Cs$_2$Sb$_2$SSe$_3$ in P1 / PET-OMAD-S (machine-learned potential) / Debye characteristic temperature from elastic data 117.8 K
Ba2TiPbO6 in Amm2 / DFT (PBEsol) / bulk modulus B$_0$ 112 GPa
Fe$_2$CoPb in F-43m / AM05 / near-Fermi-level density of states (DOS, window half-width ≈ 0.2 eV) 0.814 states/eV per atom / Fermi-surface average of v$_F$ 3.036 10⁵ m/s / spin polarization near the Fermi level -38.49 % / max. atomic spin moment m$_s$ 2.720 Bohr magnetons
Cd$_2$STe in P-4m2, ε_[100] = +3.6%, uniaxial / B3LYP / calculated band-gap energy 1.52 eV
Ga$_2$AlBP$_4$ in P3m1, -1.5% biaxial strain parallel to (10-10) / r2SCAN+rVV10+SOC / E$_{strained}$ − E$_{unstrained}$ 5.975 meV/atom / average in-plane stress (tensile positive) -3.589 GPa
BaHfRuAs$_2$ in I-4m2 / SevenNet-0 (machine-learned potential) / formation energy from the elements -0.87 eV per atom
CsRbAs$_2$F$_8$ in C2 / SevenNet-l3i5+D3(BJ) (machine-learned potential) / volume 20.2 Å³/atom
CuZn$_6$ in Fm-3m / DFT (PBEsol) / near-Fermi-level density of states (DOS, window half-width ≈ 0.2 eV) 0.308 states/eV per atom
AgSn$_2$ in Fm-3m, +1.6% biaxial strain parallel to (111) / DFT (r2SCAN) (remark: doubtful) / E$_{strained}$ − E$_{unstrained}$ -0.480 meV/atom
TaNi$_3$ in Pmmn / EAM (force field) / lowest optical phonon frequency at Γ (imaginary shown as negative) 115.0 cm-1
PdCuZn2 in P4/mmm / SCAN / near-Fermi-level density of states (DOS, window half-width ≈ 0.2 eV) 0.306 states/eV per atom / Fermi-surface average of v$_F$ 8.992 10⁵ m/s
Y$_2$NiAg in Amm2 / DFT (r2SCAN) (remark: without LO-TO splitting) / ω$_{max}$(Γ) 184 cm-1